Simulation summary

1. slab model of the antipolar orthorhombic Pbca Hf0.5Zr0.5O2 (210) surface (free-standing, 3 cation layers), hkl relative to a 10.0 Å × 5.2 Å × 5.1 Å cell, alternating Hf and Zr cation planes, unpassivated: one-shot HSE06 on r2SCAN+rVV10 orbitals and geometries (remark: not checked against measurements; it may have no barrier to the lower form; only metastable; the k-mesh can miss a band edge) ionisation energy I (mean of top and bottom faces) 6.00 eV, electron affinity χ (two-surface average) 1.61 eV, computed band-gap energy (counting any surface states) 4.40 eV
2. a free-standing (110) film of 8 cation layers cut from tetragonal (P42/nmc) HfO2, indexed on a 3.6 × 3.6 × 5.2 Å cell, bare: one-shot HSE06 on r2SCAN+rVV10 orbitals and geometries (remark: this method missed its lab check; it may have no barrier to the lower form; only metastable; the k-mesh can miss a band edge) ionisation energy I from bulk E_v (mean of top and bottom faces) 8.91 eV